Calculated properties

r2SCAN+rVV10//rev-vdW-DF2 gives the reaction Ni(CH2CHCH2)Cp(g) + AlI3(g) → NiAl(s) + 8/5 CpH(g) + 13/10 I2(g) + 2/5 HI(g) (remark: this method missed its lab check, putting depositions too far uphill) an electronic energy change of the reaction, ΔE of 1.54 eV, a reaction free energy at 200 °C with each gas at 1 bar of 0.72 eV, a reaction free energy at 300 °C with each gas at 1 bar of 0.57 eV and a reaction free energy at 400 °C with each gas at 1 bar of 0.42 eV.

r2SCAN meta-GGA gives a complex of carbon at a substitutional site and nitrogen at a substitutional site (C_Si–N_Si) in Si (charge -1, C3v symmetry) a mean C–Si distance over 3 neighbors of the defect C atom in a 64-site cell with one k-point of 1.875 Å, a mean N–Si distance over 3 neighbors of the defect N atom in a 64-site cell with one k-point of 1.841 Å and a net spin magnetic moment of 0 μ_B.

RPBE ΔSCF on r2SCAN+rVV10 geometries gives a surface Ru atom (bonded to 9 Ru, and to W of the adsorbate; 0.1 Å below the adsorbate-free surface's top heavy atom) beside intact adsorbed WCl5 on Ru(0001) (clean surface) (coverage 0.99 per nm²) (remark: its lab check passed, but had no case like this; at best metastable, as a reacted form is lower) a Ru 3d5/2 core-electron binding energy (CEBE) from E_F on a scale anchored to one measured line of 279.73 eV and a XPS chemical shift of Ru 3d5/2 from the substrate component of -0.26 eV.

HISS gives an unsaturated Ga bond with As_2O back-bonds near the interface of Al2O3 on cation-terminated In0.5Ga0.5As(001) (0.5 Å into the In0.5Ga0.5As from interface 2, the lower cation-terminated (001) face of In0.5Ga0.5As against Al2O3, total charge +1, reaction: Ga-H → bare Ga + H in a nearby bond) (remark: one path at one site in one model; the bonds that change differ from those named; an end point may not be fully relaxed; not checked against measurements) an energy of the transition state relative to the neutral passivated site alone and a hole at the valence edge of In0.5Ga0.5As of 1.10 eV.

r2SCAN ΔSCF predicts that a vacancy of Ga next to interstitial H in zinc-blende GaAs [F-43m] (charge -2, atom: As with 3 Ga at 2.41 to 2.42 Å, 2.2 Å from the defect) (remark: such values missed their lab check; one k-point can split like atoms by about 0.3 eV) has an As 3d binding energy shift with respect to the pristine bulk of -1.13 eV, an initial-state component of the arsenic 3d XPS chemical shift, referenced to the defect-free host of -1.13 eV and a core-hole screening component of the arsenic 3d XPS chemical shift vs. the defect-free crystal of 0.00 eV.

harmonic transition-state theory on optB88-vdW//rev-vdW-DF2 gives CCCH2O* dissociation to CH2CC* + O* at the (111) surface of copper (remark: the same calculation in rev-vdW-DF2 missed its lab check on barriers) a log10(k_1/s⁻¹), forward step, T = 200 °C of 5.8, a log10(k_1/s⁻¹), forward step, T = 300 °C of 7.1, a log10(k_1/s⁻¹), forward step, T = 400 °C of 8.1 and a log₁₀(k_−1/s⁻¹), reverse step, per site with θ = 1 for each reacting adsorbate, T = 300 °C of 8.7.

binary-encounter-Bethe (BEB) theory on Hartree-Fock orbitals with an ωB97M-V threshold gives gaseous OsMe (name: methylosmium) (remark: not checked against measurements; Hartree-Fock's electronic state may differ from DFT's) a k_iz (Maxwellian, T_e = 2 eV) of 6.7e-16 m³/s, a k_iz (Maxwellian, T_e = 3 eV) of 3.9e-15 m³/s, a k_iz (Maxwellian, T_e = 5 eV) of 1.9e-14 m³/s and a k_iz (Maxwellian, T_e = 10 eV) of 8.1e-14 m³/s.

rev-vdW-DF2 gives the reaction Co(acac)2(g) + 2/3 Si3H8(g) → CoSi2(s) + 2 CH3CCH(g) + 2 HCHO(g) + 2 CO(g) + 11/3 H2(g) (acac: acetylacetonate) (remark: this method missed its lab check, putting depositions too far uphill) an electronic energy change of the reaction, ΔE of 6.56 eV, a reaction free energy at 200 °C with each gas at 1 bar of 0.27 eV, a reaction free energy at 300 °C with each gas at 1 bar of -0.87 eV and a reaction free energy at 400 °C with each gas at 1 bar of -2.00 eV.

HSE06 hybrid DFT gives an interstitial hydrogen atom (H_i) in molybdenite (MoS2) [P63/mmc] (2H polytype, at the measured lattice, charge -1, Cs symmetry, local vibrational mode: the highest of 3, mainly a stretch of S-H) (remark: rough, as the stretch pulls hard on its neighbours) a harmonic frequency of 1987 cm-1.

HSE06 ΔSCF on r2SCAN+rVV10 geometries gives a Ta atom (bonded to 5 N) of gaseous pentakis(dimethylamido)tantalum (Ta(NMe2)5) (isolated molecule) (remark: its lab check passed, but lacked some of these elements; less sure for a transition metal in a compound) a XPS chemical shift of Ta 4f7/2 vs. Ta bonded to 5 Cl in TaCl5(g) of -4.51 eV.

scalar-relativistic ωB97M-V predicts that an isolated pair of neutral Ca and W atoms (lowest electronic state found, relative to the separate atoms) (remark: not checked against measurements; lacks spin-orbit coupling, which matters here) has an interaction potential at an internuclear distance of 1.6 Å of 9.840 eV, an interaction potential at an internuclear distance of 1.8 Å of 4.146 eV, an interaction potential at an internuclear distance of 2 Å of 2.024 eV, an interaction potential at an internuclear distance of 2.2 Å of 0.945 eV, an interaction potential at an internuclear distance of 2.4 Å of -0.096 eV and an interaction potential at an internuclear distance of 2.6 Å of -0.692 eV.

transition-state theory on HSE06-D3(BJ) on r2SCAN+rVV10 geometries gives a single Ne atom on a freestanding 1H-MoS2 monolayer with one S vacancy in the top surface (remark: not checked against measurements; rough, by a factor of ten or more; no tunnelling) a decadic logarithm of the sheet penetration rate (s⁻¹ per opening, from free gas at 1 bar, 25 °C) of -135.0 and a decadic logarithm of the sheet penetration rate (s⁻¹ per opening, from free gas at 1 bar, 400 °C) of -56.5.